Computed values

Crystal; Symmetry; System; Method; Remark; Result
wurtzite GaN; #186; Be-Fe pair (Be(i)–Fe(Ga)), charge +2, spin 5/2, about Cs symmetry, nucleus: Ga with 4 N at 1.93 to 1.95 Å, 3.2 Å from the atom with the most spin; HSE06; -; "CQ(⁶⁹Ga) -6.01 MHz; quadrupolar asymmetry parameter ηQ 0.06; N↑ − N↓ in the atom's Voronoi cell 0.011 electrons; site-projected net spin of s character (PAW sphere) 0.002 electrons; l = 1 component of the spin population in the atom's PAW sphere 0.007 electrons; integrated d spin density inside the atomic PAW sphere 0.004 electrons"
monoclinic Ga2O3; -; O-Hf pair (O(i)–Hf(Ga)), charge 0, spin 1/2, on the Ga site with 6 O at a mean 2.00 Å, about C1 symmetry, nucleus: Ga with 6 O at 1.86 to 2.19 Å, 3.34 Å from the atom with the most spin; PBEsol on HSE06 geometries; this charge is never the stable one; "CQ(⁶⁹Ga) -24.3 MHz; N↑ − N↓ in the atom's Voronoi cell -0.001 electrons"